{"formula": "potassium heptafluoroprotactinate(V) (K2PaF7)", "sg": "#15", "case": "(20-1) surface, outermost layer half a plane of F, subsurface F, from the bulk band edges", "xc": "DFT (r2SCAN)", "ionization energy [eV]": 8.68}
{"formula": "FeSi64(100) slab", "sg": "#215", "case": "outermost layer Si (out of 8 Si), subsurface 8 Si, 8 Si, 8 Si, 8 Si, 8 Si and 8 Si, from the bulk band edges", "xc": "DFT (r2SCAN)", "ionization energy [eV]": 5.04}
{"formula": "SmTiO3(010) slab", "sg": "#62", "case": "outermost layer half a plane of SmO, subsurface O, from the bulk band edges", "xc": "r2SCAN+U", "remark": "4f levels left out", "ionization energy [eV]": 2.48}
{"formula": "CuMnSbO6", "sg": "P42nm", "case": "(100) surface, ending in 3 O over CuMnSb, pattern: 1 of 2 that end so, from the bulk band edges", "xc": "hybrid DFT (HSE06)", "ionization energy [eV]": 8.82}
{"formula": "TiNbSbO6(01-1) slab", "sg": "#2", "case": "outermost layer O (out of NbO), subsurface O, O, Nb (out of NbO) and Sb, from the bulk band edges", "xc": "hybrid DFT (HSE06)", "ionization energy [eV]": 8.07}
{"formula": "C2H5CuINS", "sg": "P31c", "case": "(11-20) surface, ending in Cu over Cu and I, from the bulk band edges", "xc": "r2SCAN+rVV10", "ionization energy [eV]": 5.41}
{"formula": "CuGaTeS(110) slab", "sg": "#9", "case": "outermost layer Te, subsurface Ga, from the bulk band edges", "xc": "hybrid DFT (HSE06)", "ionization energy [eV]": 5.37}
{"formula": "InSb(P2O7)2(100) slab", "sg": "#33", "case": "outermost layer O, subsurface O, half a plane of O and O, from the bulk band edges", "xc": "hybrid DFT (HSE06)", "ionization energy [eV]": 10.70}
{"formula": "LiTbO2(001) slab", "sg": "#62", "case": "outermost layer Li, subsurface half a plane of O, O and Tb, from the bulk band edges", "xc": "hybrid DFT (HSE06)", "remark": "4f levels left out", "ionization energy [eV]": 5.92}
{"formula": "ZnB4O7", "sg": "Cmcm", "case": "(010) surface, ending in O over 2 B (out of B2O4), Zn, 4 O (out of B2O4) and 2 O, from the bulk band edges", "xc": "DFT (r2SCAN)", "ionization energy [eV]": 6.79}
{"formula": "Nd3UO6Cl3", "sg": "P63/m", "case": "(11-20) surface, ending in Cl over Cl, half a plane of Nd, 2 O and Nd, from the bulk band edges", "xc": "hybrid DFT (HSE06)", "remark": "4f levels left out", "ionization energy [eV]": 6.84}
{"formula": "Cd2ZnSe2S(100) slab", "sg": "#36", "case": "outermost layer CdSe, subsurface ZnS, from the bulk band edges", "xc": "r2SCAN+rVV10", "ionization energy [eV]": 6.03}
{"formula": "iridium trifluoride (IrF3)", "sg": "#167", "case": "(10-11) surface, outermost layer half a plane of Ir, subsurface F, from the bulk band edges", "xc": "DFT (r2SCAN)", "ionization energy [eV]": 7.22}
{"formula": "KNiPO4·H2O", "sg": "Pmn21", "case": "(100) surface, ending in O over H, from the bulk band edges", "xc": "hybrid DFT (HSE06)", "ionization energy [eV]": 7.09}
{"formula": "Cu[B(OH)4]Cl", "sg": "P4/n", "case": "(001) surface, ending in Cl over 4 H, from the bulk band edges", "xc": "DFT (r2SCAN)", "ionization energy [eV]": 6.89}
{"formula": "chromium antimony triselenide (CrSbSe3)", "sg": "#62", "case": "(100) surface, outermost layer Sb, subsurface Se, Se, Cr and 2 Se, from the bulk band edges", "xc": "hybrid DFT (HSE06)", "ionization energy [eV]": 4.11}
{"formula": "Cu2InGaTe4(110) slab", "sg": "#82", "case": "outermost layer CuInTe2, subsurface Te, from the bulk band edges", "xc": "hybrid DFT (HSE06)", "ionization energy [eV]": 5.15}
{"formula": "ordered Cd0.5Zn0.5O(110) slab", "sg": "#33", "case": "outermost layer ZnO, subsurface ZnO, from the bulk band edges", "xc": "DFT (r2SCAN)", "ionization energy [eV]": 6.37}
{"formula": "CaP4(001) slab", "sg": "#14", "case": "outermost layer half a plane of P, subsurface Ca, from the bulk band edges", "xc": "DFT (r2SCAN)", "ionization energy [eV]": 3.61}
{"formula": "Tutton salt K2Ni(SO4)2·6H2O(10-2) slab", "case": "outermost layer half a plane of H, subsurface half a plane of H and H, from the bulk band edges", "xc": "hybrid DFT (HSE06)", "ionization energy [eV]": 7.16}
{"formula": "YWN3", "sg": "P21/m", "case": "(001) surface, ending in N over W, from the bulk band edges", "xc": "hybrid DFT (HSE06)", "ionization energy [eV]": 6.57}
{"formula": "Sr6ScGa(BO3)6(11-20) slab", "sg": "#148", "case": "outermost layer SrO, subsurface Sr, from the bulk band edges", "xc": "hybrid DFT (HSE06)", "ionization energy [eV]": 5.11}
{"formula": "delafossite LuAgO2(0001) slab", "case": "outermost layer half a plane of Ag, subsurface O, from the bulk band edges", "xc": "hybrid DFT (HSE06)", "ionization energy [eV]": 4.64}
{"formula": "CFTSe (Cu2FeSnSe4)", "sg": "#121", "case": "(001) surface, outermost layer half a plane of Cu, subsurface 2 Se, from the bulk band edges", "xc": "hybrid DFT (HSE06)", "ionization energy [eV]": 5.36}
{"formula": "Cs2KMn3F12", "sg": "C2/c", "case": "(111) surface, ending in CsF (out of CsF2) over F, CsF (out of CsF2) and F, from the bulk band edges", "xc": "hybrid DFT (HSE06)", "ionization energy [eV]": 7.29}
{"formula": "MgSi2B12(101) slab", "sg": "#62", "case": "outermost layer B, subsurface SiB3, from the bulk band edges", "xc": "DFT (r2SCAN)", "ionization energy [eV]": 5.07}
{"formula": "Ag2SiS3(010) slab", "sg": "#14", "case": "outermost layer Ag, subsurface S, half a plane of S, S, Si and Ag, from the bulk band edges", "xc": "DFT (r2SCAN)", "ionization energy [eV]": 5.89}
{"formula": "C10H4O4Pb(100) slab", "sg": "#2", "case": "outermost layer PbO (out of PbCO3), subsurface half a plane of H, C, O, CO2 (out of PbCO3) and 2 C, from the bulk band edges", "xc": "hybrid DFT (HSE06)", "ionization energy [eV]": 6.36}
{"formula": "huntite-type YAB(11-23) slab", "case": "outermost layer O, subsurface 2 O, from the bulk band edges", "xc": "DFT (r2SCAN)", "ionization energy [eV]": 7.61}
{"formula": "AgHgVO4(10-1) slab", "sg": "#5", "case": "outermost layer O, subsurface O, from the bulk band edges", "xc": "hybrid DFT (HSE06)", "ionization energy [eV]": 7.44}
{"formula": "ordered AlSb0.5P0.5(101) slab", "sg": "#122", "case": "outermost layer half a plane of Sb, subsurface Al, from the bulk band edges", "xc": "hybrid DFT (HSE06)", "ionization energy [eV]": 5.42}
{"formula": "MoN2", "sg": "P-6m2", "case": "(10-12) surface, ending in MoN over N, from the bulk band edges", "xc": "DFT (r2SCAN)", "ionization energy [eV]": 4.17}